Calculated properties

P at an interstitial site in Pb2ZrTiO6 (R3m) was studied in DFT-r2SCAN (remark: the guest may have taken a host atom's site), where its nearest-neighbour P–Ti distance, charge state -3 equals 2.37 Å.